Computed values

In$_5$N$_4$P (No. 160) / PBEsol / lowest Γ-point phonon frequency excluding acoustic modes (imaginary reported as negative) 36.70 cm-1